Calculated properties

DFT (r2SCAN) gives Ba4PtF (space group Cmcm) a mean atoms-in-molecules (AIM) basin volume for Ba of 51.7 Å³, a mean atoms-in-molecules (AIM) basin volume for Pt of 46.5 Å³ and a mean atoms-in-molecules (AIM) basin volume for F of 17.5 Å³. r2SCAN+rVV10 predicts that rock-salt BaSe (space group Fm-3m) has a mean atoms-in-molecules (AIM) basin volume for Ba of 28.5 Å³ and a mean atoms-in-molecules (AIM) basin volume for Se of 43.6 Å³.